DFT results

Nb₃W (space group R3̄m), neutral vacancy on the W sublattice, 32-atom cell by HSE => electronic DOS in a window of about ±0.4 eV centered on the Fermi energy 0.921 states/eV per atom
WGe₂ (space group P6₂22) by GGA-PBEsol => theoretical bandgap 0.00 eV
HfMn5O6 (space group P-6) by PET-OMat-S (machine-learned potential) (remark: not the ground state) => shear modulus (VRH average) 31.91 GPa, Young's modulus (Voigt–Reuss–Hill average) 88.03 GPa, highest Gamma-point phonon wavenumber of the calculated cell 549.6 cm⁻¹, ΔE_mix vs. P6̄2m HfO and P6̄2m MnO -120.4 meV per atom, νH 0.379, polycrystalline longitudinal sound velocity 5.199 km s⁻¹
TiPdGe (space group P6₃mc), (112̄0) facet, 8.4 Å film by HSE (remark: doubtful: it includes the strain energy of another functional's geometry) => surface energy γ 1.80 J m⁻²
ordered LaGa₀.₅Al₂.₅ (space group Amm2) by GGA-PBEsol => E_form -0.48 eV atom⁻¹
Th2NBiO (space group I-4m2) by GGA-PBEsol => effective mass of electrons 0.29 m_e
BaAg₂SiSe₂Te₂ (space group Fmm2), (110) facet, 7.3 Å film by HSE => E_vac − E_VBM 5.80 eV
ordered Hf₀.₅Zr₀.₂₅Ti₀.₂₅Se₂ (space group P2/m), 2D form, 1 layer by r²SCAN => E_vac − E_VBM 5.72 eV
Li₃LaAs₂, (101̄0) slab, about 11 Å thick by HSE => theoretical lowest direct bandgap 0.899 eV
HfWSi (space group Pnma), C-for-Si substitution, 1 in 8 by PET-OMat-S (machine-learned potential) => substitutional energy 2.03 eV
Y₆SiTe₃S₂ (space group C2/m), (010) facet, 12.2 Å film by GGA-PBEsol => surface energy γ 0.94 J m⁻²
NbCuTe₂ (space group P2₁/m), (010) facet, 5.7 Å film by HSE => electron affinity (EA) 4.18 eV